First-principles data

YLa (R-3m, rhombohedral) / DFT (r2SCAN) / magnetization 0.00 T / absolute spin polarisation at the Fermi level 0.0 %